First-principles data

According to r²SCAN, Cu3Er2TlS5 (space group No. 63) has an average atomic basin volume of thallium from Bader analysis of 28.0 Å^3, an average atomic basin volume of erbium from Bader analysis of 14.2 Å^3, an average atomic basin volume of copper from Bader analysis of 13.5 Å^3 and an average atomic basin volume of sulfur from Bader analysis of 24.3 Å^3.

At the r²SCAN level, Sc8C3NS3 (space group No. 166) shows an imaginary part of the interband dielectric function at 3 eV of 6.7 and an imaginary part of the interband dielectric function at 5 eV of 7.5.

At the r²SCAN+rVV10 level, ScYLa2O (space group No. 123) shows a 450 nm reflectance of 57 %, a 550 nm reflectance of 58 %, a 633 nm reflectance of 60 % and a 650 nm reflectance of 60 %.

According to r²SCAN, Pt2B (space group P63/mmc) has a shortest Pt–B bond length of 2.18 Å.

At the r²SCAN level, Li2Pd3P (space group R-3m) shows a principal component of the electric field gradient at the lithium site of 0.00 ×10²¹ V/m², a principal component of the electric field gradient at the phosphorus site of -2.29 ×10²¹ V/m² and an EFG asymmetry (P) of 0.00.

At the r²SCAN level, Au6Pd2Sc (space group No. 12) shows a ΔEf of -0.4 eV per atom.

According to r²SCAN, Au6PtPd (space group No. 123) has a Bader partial charge averaged over Pd sites of 0.08 e, a Bader partial charge averaged over Pt sites of -0.11 e and a Bader partial charge averaged over Au sites of 0.01 e.

According to r²SCAN, MgCu2SiS4 (space group No. 121) has a Mg quadrupolar coupling constant CQ (absolute value) of 6.55 MHz, a position of the highest-frequency peak in the magnesium NQR spectrum of 1.97 MHz, a principal component of the electric field gradient at the silicon site of -0.021 ×10²¹ V/m², an EFG asymmetry (Si) of 0.00, a principal component of the electric field gradient at the sulfur site of 10.1 ×10²¹ V/m² and an EFG asymmetry (S) of 0.16.

According to r²SCAN, MgLa2Ge2 (space group No. 127) has an imaginary part of the interband dielectric function at 3 eV of 15 and an imaginary part of the interband dielectric function at 5 eV of 8.7.

According to r²SCAN, Zn2NiY8 (space group No. 12) has a cell volume per atom of 27 Å^3/atom.

At the r²SCAN+rVV10 level, VS4At (space group No. 2) shows a D(EF) with spin-orbit interaction of 0.18 per eV per atom.

At the r²SCAN+U level, Ca3Co2O7 (space group Cmc21) shows a cell volume per atom of 11 Å^3/atom.